Computed values

- VTi2Pt2S10 [P-3m1], on the lattice of VSn2Pt2S10: SCAN+rVV10 net magnetic moment 0.07 μB per atom
- FeCo3B4 [Pmm2, orthorhombic]: TM net magnetic moment 0.06 μB per atom
- Cs2IrCl2Br4 [I4/mmm, tetragonal]: r2SCAN net magnetic moment 0.11 μB per atom
- Mn2CoSi3 [Cmmm]: PBEsol+SOC net magnetic moment 0.00 μB per atom
- K2H4CoSe2O10 [P-1, triclinic], with the lattice vectors of K2H4CoS2O10: PBEsol net magnetic moment 0.16 μB per atom
- EuCo4P3 [P4/mmm, tetragonal], (001) plane strained biaxially by +2%, remaining dimensions unchanged: PBEsol net magnetic moment 0.86 μB per atom
- Pt3Ni5 [P4/mmm, tetragonal]: r2SCAN net magnetic moment 0.61 μB per atom
- V2RhS4Se2 [P3m1]: HSE06 net magnetic moment 0.23 μB per atom
- MnSnSe4 [P2/m, monoclinic], +−+− spin arrangement: LDA net magnetic moment 0.00 μB per atom
- Fe3Co4Sn2 [P-3m1], on the lattice of Fe3Co4Ge2: HSE06 net magnetic moment 1.75 μB per atom
- Ru2Ir9Co [P4/mmm], +2.4% biaxial strain in the (001) plane: MS1 (remark: doubtful) net magnetic moment 0.14 μB per atom
- RuFeCoGa [P42/mmc, tetragonal]: HSE03 net magnetic moment 1.24 μB per atom
- FeMn2PtNi4 [Pmmm, orthorhombic]: r2SCAN (remark: not the ground state) net magnetic moment 1.71 μB per atom
- Cr2TaNbC4 [P2/m, monoclinic]: r²SCAN+rVV10 net magnetic moment 0.57 μB per atom
- Zn2NiO3 [P-3m1]: LDA net magnetic moment 0.33 μB per atom
- SnVS2Se2 [P-3m1, trigonal]: HSE06 net magnetic moment 0.17 μB per atom